DFT results

Crystal	Space group	Method	Calculated E<sub>g</sub> [eV]
orthorhombic cadmium monouranate	No. 65	r2SCAN	2.20